r2SCAN+rVV10 predicts that the etch step (*O)3SiF + HF(g) + H2O(g) → (*O)2SiF2 + *OH + H2O(g) (HF breaking the Si-O back bond, with H2O as the proton's relay) on amorphous SiO2 with 1.4 free OH per nm² (at the Si that starts bonded to F at 1.58, O at 1.63, O at 1.63 and O at 1.65 Å, whose 1.65 Å bond breaks, 1.45 nm² cell) (remark: one patch of a glass that a learned potential made; one site of one small amorphous model; the surface is metastable, as it has a lower form) has a ZPE contribution to E_coads of both molecules before reaction of 0.19 eV.